crystal & case & method & remark & result \\
\hline
the first transition state in the aqueous cleavage of the Si-N bond of SiF3-N(SiH3)2 (a cluster model of silicon nitride) by water (helped by H2SO4) & 3 further explicit waters, etchant at 1 mol/L, its parts already together, associative path; at this point: Si-O forms and H transfer & ωB97M-V/SMD//B3LYP-D4 & - & bond order (Wiberg) of the Si–N linkage to the departing fragment 0.81; IAO net charge q(Si) of the central atom 2.01 e; charge of the departing N atom in the intrinsic atomic orbital basis -1.35 e; Wiberg bond order of the Si–O bond being formed 0.19 \\
product complex (PC) of Si(OCH$_{3}$)$_{3}$(CH$_{2}$CH$_{2}$CH$_{3}$)(g) + Si(O)(OSiH$_{3}$)$_{3}$(g) → Si(OCH$_{3}$)$_{3}$(CHCH$_{2}$CH$_{3}$)(g) + Si(OH)(OSiH$_{3}$)$_{3}$(g) & doublet; second reactant: a molecular model of a non-bridging oxygen, which is an Si-O radical; surface modeled: silica & ωB97M-V//ωB97X-D3(BJ) & not checked against measurements & ΔH(298 K) relative to separated reactants -152.2 kJ mol⁻¹ \\
an isolated pair of neutral He and S atoms & lowest electronic state found, the interaction energy over the bare nuclei's repulsion & scalar-relativistic r²SCAN & not checked against measurements & screening function at an interatomic distance of 2 Å 0.00244; screening function at an interatomic distance of 2.2 Å 0.00135; screening function at an interatomic distance of 2.4 Å 0.000731; screening function at an interatomic distance of 2.6 Å 0.000385; screening function at an interatomic distance of 2.8 Å 0.000199 \\
process PtCl4(g) + e⁻ → PtCl3(g) + Cl⁺(g) + 2e⁻ & - & r²SCAN-D4//ωB97X-D3(BJ) & not checked against measurements & thermochemical onset at 0 K 15.27 eV \\
clean C54-TiSi$_{2}$(001) & O atom (bonded to C, and to Ti of the surface) of intact adsorbed CO, coverage 0.64 per nm² & r²SCAN on r²SCAN+rVV10 geometries & the thin slab distorts; the surface is metastable, as it has a lower form & ground-state partial charge on O from Bader analysis -1.15 e; q$_{Bader}$(O) with the core hole (hole charge included) -0.75 e; increase in the adsorbate's Bader electron population with the core hole (an overestimate of the charge transfer) 0.80 \\
fluorite ceric oxide & N dopant on an O site ($\mathrm{N_{O}}$) & HSE & this charge state isn't settled & nearest-neighbour N–Ce distance, charge state -1 2.30 Å; off-centre displacement of the N atom at charge -1 0.00 Å \\
a-InGaZnO$_{4}$ model prepared by cooling at 270 K/ps & O atom (bonded to 1 In, 1 Ga and 2 Zn; 3.30 Å from the defect) at interstitial H (charge -1; as H on metal; nearest metals Ga at 1.7 Å, Zn at 1.8 Å, Zn at 2.6 Å, In at 3.0 Å and Ga at 3.1 Å) & r²SCAN & such values missed their lab check; a learned potential made the glass; usually not the lowest form at this charge & ¹⁷O quadrupole coupling constant (C_Q) -1.97 MHz; electric field gradient asymmetry parameter 0.66 \\
gas-phase reaction Al(N(CH3)2)2(MeCp) → Al(N(CH3)2)(CH3N)(MeCp) + CH3 & - & CCSD(T)//PBE0-D3(BJ) & not checked against measurements & ΔH$_{rxn}$ at 298 K 344.2 kJ mol⁻¹ \\